DFT results

rVV10 predicts that the Sb_{Si} defect in Zr5Si3N (P63/mcm, #193) (site fraction 1/12) has a density of electronic states g(E) within roughly 0.4 eV on either side of the Fermi level of 0.435 states/eV per atom. HISS predicts that K2NaZnF6 (I4/m) has a density of electronic states g(E) within roughly 0.4 eV on either side of the Fermi level of 0.332 states/eV per atom. GGA-PBEsol predicts that the (110) surface of NbRu3Co2Al4 (P4mm) (4.2 Å film) has a calculated band gap of 0.00 eV. HSE gives the LaZnAl (010) surface (Pnma, #62) (9.3 Å thick layer) (remark: doubtful: it includes the strain energy of another functional's geometry) a surface energy γ of 1.17 J m⁻². MACE-MPA-0 (machine-learned potential) gives Cs2OsCl6 (Fm-3m, #225) (remark: without LO-TO splitting) a highest-frequency Γ mode without LO–TO splitting of 313 cm^-1. r²SCAN predicts that Mg15Sb (P-6m2, #187) has an a-axis lattice constant of 6.381 Å and a c-axis lattice parameter of 10.26 Å. r²SCAN gives the Si_{Te} (q = 0) defect in Sc5Si2Te (Fmmm, #69) (32 atoms/cell) an average outward displacement of the defect's nearest neighbors of -0.092 Å and a maximum atomic displacement in the host lattice of 0.102 Å. MS1 predicts that the Fe3Si4 (010) surface (C2/m, #12) (3.6 Å thick layer) has a vacuum work function of 4.35 eV. BEEF-vdW predicts that the Pt6Ni5Al (100) surface (C2/m, #12) (19.4 Å thick layer) (remark: doubtful: it includes the strain energy of another functional's geometry) has a surface energy γ of 1.56 J m⁻². r²SCAN predicts that the Nb2Ru3Al (110) surface (P4/mmm, #123) (8.8 Å thick layer) has an average nearest-neighbor distance of 2.593 Å, a separation of the film's two opposite outermost atomic planes of 6.840 Å and a min. internuclear distance of 2.493 Å. HSE gives a (11-20)-oriented slab of ScVB4 (t ≈ 8 Å, outermost Sc atoms replaced with Lu) a density of electronic states g(E) within roughly 0.2 eV on either side of the Fermi level of 0.234 states/eV per atom. GAM predicts that P substituting for As (site 1 of 6) in In5Ga3As8 (Pmm2) (1 in 16) (remark: doubtful: it includes the strain energy of another functional's geometry) has a substitution energy E_sub of -0.05 eV. HSE06@PBE gives the Li2HCl (11-20) surface (R-3m, #166) (5.0 Å thick layer) a CBM depth below vacuum of 1.50 eV. SevenNet-0 (machine-learned potential) gives the Au_{Ag} defect in AgInTe2 (I-42d, #122) (site fraction 1/8) a substitution energy E_sub of 0.10 eV. optB88-vdW predicts that the (010) surface of Ca3PdCu (P21/m) (6.3 Å film) has a surface energy γ of 0.96 J m⁻². r²SCAN gives the Li_{Si} defect in SiO2 (P6322, #182) (site fraction 1/12) a total magnetization of the cell of 3 μ_B and a maximum site-projected spin moment of 0.618 μ_B.